Be2SnGeP4 (I-4), point defect Be_Ge, optimal growth conditions for forming the defect; r²SCAN with HSE06 band edges (remark: further charges may be stable); formation energy at the VBM for charge state -1: 2.16 eV; formation energy at the VBM for charge state -2: 2.34 eV